Calculated properties

- bilayer ruthenate Ru2Ca3O7 (001) surface, outermost layer 2 O, subsurface Ca and, on the other side, outermost layer 2 O, subsurface 2 Ca: r2SCAN mean surface excess energy per unit area 1.30 J/m², azimuthally averaged mean surface stress (tensile > 0) -0.3 N/m
- Ca3Ag4Ge4 (Immm), (001) surface, ending in Ca over 2 Ag and, on the other side, ending in CaGe2 over Ca: r2SCAN mean surface excess energy per unit area 0.93 J/m², azimuthally averaged mean surface stress (tensile > 0) 0.3 N/m